Q: What does HSE06+D3(BJ) give for SeS2 in C2?
A: The calculated band-gap energy is 2.29 eV.